DFT results

crystal, system, functional, remark, iridium vacancy migration barrier in the [1̄01] direction [eV], iridium vacancy migration barrier in the [12̄1] direction [eV], "E_m(Ir_i) along [1̄01], self-interstitial [eV]", "E_m(Ir_i) along [12̄1], self-interstitial [eV]"
Ir self-diffusion along the coincidence interface of Ir(111) with TiN(001), "16:11 supercell match, relative rotation 4.3°, with the strain (3.6% and 0.3%) applied to TiN", DFT-r2SCAN, this method missed its lab check; an idealized interface, 1.69, 1.69, 1.38, 1.38